Calculated properties

Task: estimate the hybrid DFT (HSE06) result for a Vac(Ba)⁰ center in BaPdSb₂ (P2₁/m, #11) (vs. pure elements, 32 atoms/cell) (remark: doubtful: it includes the strain energy of another functional's geometry).
Answer: formation enthalpy 3.96 eV